DFT results

tetragonal WCo2Zn in No. 123 by HSE12 => calculated bandgap 0.00 eV
monoclinic PbVO3 in No. 11, spins antiparallel between neighbouring (010) planes by optB88-vdW => calculated bandgap 0.47 eV